{"compound": "PdNb2Te6", "system": "sheet", "method": "r2SCAN meta-GGA", "work function φ [eV]": 4.86}
{"compound": "CdSnGe2O4", "space_group": "I4mm, tetragonal", "method": "HSE06 hybrid DFT", "calculated Eg^dir [eV]": 1.431}
{"compound": "RuNi", "space_group": "R-3m, rhombohedral", "system": "(0001)-plane biaxial strain: +1.6%", "method": "DFT-LDA", "a-axis length [angstrom]": 2.611, "cell parameter along the c axis [angstrom]": 12.21, "crystallographic density Dx [g/cm^3]": 11.05, "nearest-neighbor distance averaged over all atoms [angstrom]": 2.532, "smallest first-neighbour distance of nickel [angstrom]": 2.532, "longest Ni–neighbour distance in the first coordination sphere [angstrom]": 2.611}
{"compound": "Ag", "space_group": "Im-3m", "method": "PW91", "near-Fermi-level density of states (DOS, window half-width ≈ 0.2 eV) [states/eV per atom]": 0.281, "average band velocity magnitude at EF [10⁵ m/s]": 13.96, "elastic modulus C11 [GPa]": 92.00, "elastic modulus C12 [GPa]": 100.6, "elastic modulus C44 [GPa]": 59.26}
{"compound": "CdZn3Te4", "space_group": "Cm, monoclinic", "system": "(001)-plane biaxial strain: -0.75%", "method": "Stillinger-Weber (force field)", "strain-induced change in total energy [meV/atom]": 0.824, "mean in-plane normal stress in the tension-positive convention [GPa]": -0.592}
{"compound": "SnGeO4", "space_group": "Cmmm, orthorhombic", "system": "(001)-plane biaxial strain: +2%", "method": "DFT (PBEsol)", "average volume per atom [A^3/atom]": 11.1}
{"compound": "Bi4O3S3", "space_group": "P2/m", "method": "SevenNet-l3i5 (machine-learned potential)", "average volume per atom [A^3/atom]": 20.9}
{"compound": "Rb5AgTe3", "space_group": "P-62m, hexagonal", "system": "external pressure of 4 GPa", "method": "DFT-LDA", "calculated electronic band gap [eV]": 0.64}